Calculated properties

When Hf3Te2 (I4/mmm) is calculated with HSE06 hybrid DFT, the mean density of states in a window of roughly ±0.4 eV centred on E_F is 0.397 states/eV per atom.

We ran r²SCAN+D3(BJ) on a bismuth atom occupying a selenium lattice site (Bi_Se) (site 5 of 5) in Pt5S3Se5Te2 (P3m1) (20% Bi substitution) and found that its cell parameter a is 3.765 Å, its length of lattice vector c is 25.73 Å, its average bond length at the dopant site (3 nearest neighbors) is 2.749 Å and its relative change in volume per atom is -0.364 %.